wurtzite AlN [P63mc], Si on Al's site next to a vacancy of N, net spin 1 μB at charge -1 and 0 μB at charge -2, in a metastable form at charge -2 by r2SCAN meta-GGA (remark: one charge is never the lowest (negative U); a lower electronic state was found; such values missed their lab check) -> luminescence band width at 0 K for capture of a hole by the defect with charge -2 0.53 eV
GaN(0001), with three F for every four top Ga atoms, reaction Ga(NMe2)* + F* + HNMe2(g) → Ga(NMe2)2* + HF(g) at a top Ga atom (originally bonded to 3 N and 3 F), 1.40 nm² cell by HSE06-D3(BJ)//r2SCAN+rVV10 (remark: not checked against measurements; a state may be metastable; the polar slab has an unscreened field) -> reaction energy of the ligand's uptake 0.33 eV
reaction of [Zr(C2H3O2)(OH)(H2O)5]²⁺ with C2H4O2 in water to give [Zr(C2H3O2)2(H2O)4]²⁺ and 2 H2O, ligand, in any protonation state: acetate by ωB97M-V/C-PCM//B3LYP-D4 with no outer waters (remark: not checked against measurements, and ωB97M-V/SMD's mean absolute error on binding constants is 9.3 log units) -> log_10 K (25 °C) 0.2
amorphous ternary oxide containing indium and zinc in a mole ratio of 1 to 5, O atom (bonded to 1 In and 3 Zn; 2.61 Å from the defect) at interstitial H (charge +1; as a hydroxyl; nearest metals Zn at 2.4 Å, Zn at 2.4 Å, Zn at 2.5 Å, Zn at 2.8 Å and Zn at 2.8 Å) by r2SCAN meta-GGA (remark: such values missed their lab check; a learned potential made the glass) -> ¹⁷O quadrupole coupling constant (C_Q) -2.46 MHz, EFG tensor asymmetry 0.56
RuO2 [P4_2/mnm], C at a vacancy trap on the O sublattice, C next to 3 Ru by PBEsol on rescaled r2SCAN geometries (remark: not checked against measurements; run without spin, though r2SCAN would give the crystal moments) -> binding energy of interstitial carbon to the vacancy excluding ZPE (positive for attraction) 3.08 eV, energy released when the vacancy captures an interstitial C atom (positive if exothermic, with r²SCAN zero-point correction) 3.16 eV
the reaction Ti(N(CH3)2)2Cl2* → Ti(N(CH3)2)2Cl* + Cl* on Si-terminated C49-TiSi2(021) (axes a < c < b) by harmonic transition-state theory on RPBE//rev-vdW-DF2 (remark: no saddle, as the path falls straight to the products; the reactant is unbound in this method, so this means little) -> 200 °C forward rate constant, log10(k/s⁻¹) 9.3, 300 °C forward rate constant, log10(k/s⁻¹) 9.8, 400 °C forward rate constant, log10(k/s⁻¹) 10.2
amorphous Ga-Zn oxide (Ga:Zn = 1:5), Zn atom (bonded to 4 O; 3.53 Å from the defect) at an O vacancy holding one H (charge -1; as H on metal; the missing O was bonded to 4 Zn; nearest metals Zn at 1.9 Å, Zn at 2.0 Å, Zn at 2.1 Å, Zn at 2.2 Å and Zn at 3.4 Å) by LAK on r2SCAN geometries (remark: such values missed their lab check; a learned potential made the glass; it may ionize in a larger cell; metals trap two of the electrons, and in HSE06 such forms are almost never as stable as charge +1) -> C_Q(⁶⁷Zn) 10.1 MHz
amorphous ternary oxide containing gallium and zinc in a mole ratio of 1 to 1, Zn atom (bonded to 4 O; 2.53 Å from the defect) (the lower in shift of 2 such) at an O vacancy holding two H (charge +2; as one H on metal and a hydroxyl; the missing O was bonded to 1 Ga and 2 Zn; nearest metals Ga at 1.7 Å, Zn at 2.1 Å, Zn at 2.1 Å, Zn at 2.9 Å and Zn at 3.8 Å) by r2SCAN meta-GGA (remark: not checked against measurements; a learned potential made the glass; without the cell's charged background, about 0.2 eV higher per unit of positive charge; with the core hole its sign may differ) -> Zn 1s binding energy shift in the initial-state approximation, relative to the Zn mean in the pristine film -0.05 eV, Zn 1s binding energy shift without final-state effects, relative to the same atom in the absence of the defect 0.52 eV
orthorhombic Ta3N5, potassium atom occupying a tantalum lattice site (KTa), on the 8f site with 6 N neighbours at a mean 2.09 Å by r2SCAN with HSE06 band edges (remark: a charge may not be stable) -> trap level E_t − E_v (+3/+4) 0.16 eV, trap depth E_c − E_t (+3/+4) 2.11 eV, trap level E_t − E_v (+2/+3) 0.33 eV, trap depth E_c − E_t (+2/+3) 1.94 eV
Hf-substituted α-Ga2O3 (R-3c) ([Hf] = 2.6×10²¹ cm⁻³, 6.25% of Ga sites), periodic array of neutral dopants, at the undoped r2SCAN lattice, no spin-orbit coupling by LAK on r2SCAN geometries (remark: the same calculation in HSE06 missed its lab check) -> calculated Δ(E_C − E_V) on doping for the host-like band edges 0.234 eV
gaseous Si(NCO)4, name: tetrakis(isocyanato)silane by binary-encounter-Bethe (BEB) theory on G0W0 levels//ωB97X-D3(BJ) (remark: not checked against measurements) -> total electron impact ionisation cross-section at 12 eV 0.0666 Å², total electron impact ionisation cross-section at 15 eV 1.31 Å², total electron impact ionisation cross-section at 20 eV 4.50 Å², total electron impact ionisation cross-section at 30 eV 10.8 Å², total electron impact ionisation cross-section at 50 eV 17.1 Å², total electron impact ionisation cross-section at 70 eV 19.3 Å²
bare Si(100), with buckled dimers (p(2×2)), one impact of a neutral 25 eV Xe atom, incident along the normal, on a line that passes 1.79 Å from Si at the top and 0.84 Å from Si 1.4 Å below the top, slab at 0 K by r2SCAN meta-GGA (remark: not checked against measurements; a longer run might end differently; not converged with the k-mesh; one trajectory, not a mean) -> lasting change in total energy on going from the undisturbed target and free incident particle to the relaxed target plus any departed particles at rest 5.27 eV
polar orthorhombic (Pca21) ZrO2, (101) film at +2% biaxial strain, uniform polarization reversal with oxygen crossing the cation planes, through Pbcm by DFT-LDA (remark: the same calculation in r2SCAN+rVV10 missed its lab check; real films switch at far lower fields) -> intrinsic coercive field from max. dE/dP along the path, forward switching 16.9 MV/cm, intrinsic switching field from the maximum slope of the energy path, backward 16.9 MV/cm
O-segregated Mo(110)/wz-AlN(000-1) coincidence interface, N-terminated, one solute atom per 0.84 nm², matched at 6:5 surface cells, rotated by 19.5°, AlN strained by 1.4% and -0.6% by r2SCAN meta-GGA (remark: not checked against measurements; an idealized interface, with no sites tried inside the AlN; a lower, rearranged form isn't counted) -> minimum segregation energy over all sites, relative to an interstitial site in bulk Mo (negative if bound) -2.49 eV
third intermediate in the aqueous cleavage of the Ti-O bond of Ti(OH)3-OSi(OH)3 (a cluster model of a silicate of Ti) by H2O2 (keeping its O-O bond), 3 further explicit waters, etchant at 1 mol/L, a path on which the metal first binds the new group; at this point: with the bond whole and a new group other than water on the metal by B3LYP-D4/C-PCM -> Ti-O bond distance (bond to the leaving group) 1.857 Å
SiH(NH2)2-H cluster modelling H-rich nitride or polysilazane, with its Si-H bond oxidized by H2O2 in aqueous solution, 3 further explicit waters, etchant at 1 mol/L, an alternative to the lowest path found, multistep oxidation by ωB97M-V/C-PCM//B3LYP-D4 (remark: this method missed its lab check; probably too high, as this functional overestimates saddles with a long O-O bond) -> Gibbs energy of activation at 25 °C taken as the largest increase from the reactants or any preceding minimum 70.8 kJ/mol